Formula & Space group & Case & Method & Remark & Result \\
\hline
Cs₂RbAsF₆ & Fm3̄m, #225 & uniaxial strain ∥ [110]: -0.8% & PET-MAD-S 1.6 (machine-learned potential) & without LO-TO splitting & top zone-centre optical mode 460 cm-1 \\
Al₃BP₃As & Pmm2, #25 & - & MACE-MPA-0 (machine-learned potential) & without LO-TO splitting & top zone-centre optical mode 490 cm-1 \\
NiCu & Amm2 & on the lattice of RhCu & r2SCAN+rVV10 & - & average DOS within approximately ±0.2 eV of the Fermi level 1.032 states/eV per atom; spin polarisation of the electronic states near the Fermi level -63.25 %; maximum site-projected spin moment 0.647 μ_B \\
HfMoCu & P4/nmm & - & AM05 & - & E_form -0.15 eV per atom \\
WCoPt & Imm2 & -2% uniaxial strain along [010] & DFT (PBEsol) & - & volume 13.4 Å³/atom \\
Sr-Ti-Ir compound SrTi₂Ir₃ & P4/mmm, #123 & - & hybrid DFT (HSE06) & - & elastic stiffness coefficient c33 289.8 GPa; elastic stiffness coefficient c44 57.27 GPa; Poisson's ratio (Hill) 0.291; longitudinal wave velocity of the polycrystalline aggregate 4.544 km s⁻¹; transverse elastic wave velocity in the polycrystal 2.467 km s⁻¹; θD^el 317.8 K \\
PbSi₂CGe₂ & P3m1, #156 & +1% (112̄0) biaxial strain & DFT (r2SCAN) & - & strain perpendicular to the (112̄0) plane -0.432 % \\
lithium calcium yttrium fluoride LiCaYF₆ & P3, #143 & - & PET-MAD-S 1.6 (machine-learned potential) & - & E_form -4.13 eV per atom \\
β1-trinickel silicide & - & sheared by +6.75% between the [110] and [001] axes & HSE12s & - & lowest ω_opt(Γ) (< 0 if imaginary) 160.2 cm-1 \\
full-Heusler TiPd₂Sn & - & - & BEEF-vdW & - & lowest ω_opt(Γ) (< 0 if imaginary) 93.32 cm-1 \\
InGa₃As₂Sb₂ & Amm2, #38 & pressurized to 8 GPa & optB88-vdW & - & volume 25.0 Å³/atom \\
Cu2CdSiS2Te2 & C2 & - & DFT (r2SCAN) & - & mh* (harmonic average over directions) 0.299 m_0; maximum zone-centre phonon frequency ω_max of the modelled cell 463.8 cm-1 \\